formula & space group & functional & remark & formation enthalpy [eV per atom] \\
\hline
Ti2AgNiAl2 & P-6m2 & DFT-LDA & doubtful: it includes the strain energy of another functional's geometry & -0.3 \\
rhombohedral Ga$_{4}$InAsSb$_{4}$ & R3m & AM05 & doubtful: it includes the strain energy of another functional's geometry & -0.1 \\
tetragonal Sr$_{2}$RbCsP$_{2}$ & P4mm & DFT-LDA & - & -0.8 \\
rhombohedral Al$_{3}$In$_{2}$Sc$_{2}$N$_{7}$ & R3m & DFT (PBEsol) & - & -1.0 \\
monoclinic Ga$_{2}$InNSb$_{2}$ & Cm & vdW-DF3-opt1 & doubtful: it includes the strain energy of another functional's geometry & 0.0 \\
tetragonal NbTiY$_{2}$Si$_{2}$ & P$\bar{4}$m2 & PET-OMat-S (machine-learned potential) & - & -0.7 \\
TiRh2NiB & P4/mmm & DFT-LDA & - & -0.4 \\
cubic GaCuIrMg & F$\bar{4}$3m & DFT (PBEsol) & - & -0.3 \\
Ti4Se5 & I4/m & r2SCAN meta-GGA & - & -1.2 \\
triclinic AlBiCu$_{2}$OSe$_{3}$ & P1 & DFT (PBEsol) & doubtful: it relaxed to a cell whose proportions differ from the given one's by over 8% & -0.6 \\
Ir2B & Pnnm & DFT (PBEsol) & - & 0.0 \\
monoclinic GaIn$_{3}$Y$_{4}$Se$_{2}$ & Pm & HSE06 hybrid DFT & - & -1.1 \\